compound	space group	case	theory	remark	result	measured
Pd2Au7CuSn6	Pm, No. 6	-	DFT-r2SCAN	-	E_form -0.12 eV per atom	-
RhCo3Pt	R3m, No. 160	(11-20)-oriented surface, 5.2-Å-thick slab	DFT-PBEsol	-	net spin moment 1.33 μB/atom	-
Y4S3O4	Amm2	neutral Y vacancy (site 1 of 3), 33-atom cell, from the pure elements	MACE-MPA-0 (machine-learned potential)	-	defect formation energy 8.71 eV	-
MnCl2Br2	P-1, No. 2	bismuth substitutional on manganese, substituted fraction x = 1/6	rVV10	doubtful	calculated widest DOS gap near the Fermi level E_F 0.349 eV	-
GST-124	R3m, No. 160	-	B1WC	doubtful	calculated widest DOS gap near the Fermi level E_F 0.677 eV; calculated E_LUMO − E_HOMO 0.677 eV	-
MgCu2SiS4	Pmn21	Ag substituting for Cu, 25% Ag	DFT-HSE06	-	unit-cell parameter a 7.609 Å; b 6.583 Å; unit-cell edge length c 6.278 Å; ⟨d⟩ from the doped site to its 4 NNs 2.524 Å; relative change in mean atomic volume 3.599 %	-
Mn2AlCoC4	C2	-	DFT-PBEsol	-	net spin moment 0.13 μB/atom	-
zinc-blende indium monoarsenide	F-43m, No. 216	boron substitutional on indium, doped with 12.5% boron	r2SCAN+rVV10	-	calculated E_LUMO − E_HOMO 0.000 eV	-
Zr8Ni2AlGa	P422, No. 89	-	MACE-MPA-0 (machine-learned potential)	-	E_form -0.35 eV per atom	-
Al2Se2Te	I41md	As substituting for Se, 1 in 16	r2SCAN+D4	-	net magnetic moment of the simulation cell (spin only) 1 Bohr magnetons; highest spin magnetic moment among all atomic sites 0.349 Bohr magnetons	-
Ta6GaSb	Pm-3, No. 200	neutral tantalum monovacancy, supercell size: 32 atoms	HSEsol	-	N(E) within ~0.4 eV of E_F 0.678 states/eV per atom	-
Au4Cu	C2/m, No. 12	neutral interstitial hydrogen, supercell size: 30 atoms	DFT-r2SCAN	-	N(E) within ~0.4 eV of E_F 0.262 states/eV per atom	-
NbW3Se4Te4	P3m1, No. 156	neutral tungsten on the selenium site (site 2 of 4), 36-atom simulation cell, with respect to the elemental phases	rev-vdW-DF2	doubtful: it includes the strain energy of another functional's geometry	defect formation energy 4.87 eV	-
Pt2Ag3	P2/m, No. 10	neutral silver monovacancy (site 3 of 3), supercell size: 30 atoms	DFT-PBEsol	-	N(E) within ~0.4 eV of E_F 0.530 states/eV per atom	-
Fe3As	P6_3/mmc, No. 194	(10-10)-oriented surface, 13.0-Å-thick slab	optB86b-vdW	-	N(E) within ~0.2 eV of E_F 0.879 states/eV per atom; spin polarization around the Fermi energy -10.15 %; highest spin magnetic moment among all atomic sites 2.463 Bohr magnetons	-
TaRh	P2/m, No. 10	(001)-oriented surface, 18.1-Å-thick slab	optB86b-vdW	-	electron work function 4.66 eV	-
Ti4SbN2S	P-6m2	(11-20) surface, 6.4 Å film	DFT-r2SCAN	-	calculated band gap 0.00 eV	-
CaNiSi3	I4mm, No. 107	neutral calcium monovacancy, 25-atom simulation cell, with respect to the elemental phases	DFT-r2SCAN	-	defect formation energy 3.18 eV	-
Mg2Ga2S5	P-3m1, No. 164	atomically thin sheet, 2-layer	r2SCAN+rVV10	-	cleaving energy 0.26 J/m2	-
FeNiSe4	P21/c	(001) surface, 11.5 Å film	DFT (LDA)	-	N(E) within ~0.2 eV of E_F 0.552 states/eV per atom; spin polarization around the Fermi energy 4.62 %; highest spin magnetic moment among all atomic sites 0.612 Bohr magnetons	-
Ga4P3As	Cc, No. 9	nitrogen substitutional on phosphorus (site 1 of 3), substituted fraction x = 1/12	DFT-r2SCAN	-	calculated widest DOS gap near the Fermi level E_F 0.353 eV; calculated E_LUMO − E_HOMO 0.353 eV	GaP0.75As0.25 (alloy, F-43m): band gap 2.12 eV (300 K, indirect, single-crystal epitaxial film, optical measurement)
vanadium aluminium carbide MAX phase	-	palladium substitutional on aluminum, substituted fraction x = 1/8	MACE-MPA-0 (machine-learned potential)	-	ΔE_sub 0.17 eV	-
V6IrAl	Pm-3	neutral V vacancy, 32-atom cell, from the pure elements	rev-vdW-DF2	doubtful: it includes the strain energy of another functional's geometry	defect formation energy 2.96 eV	-
GdZnAsO	P4/nmm, No. 129	(100)-oriented surface, 3.9-Å-thick slab	DFT-r2SCAN	-	E_surf 0.85 J/m2	-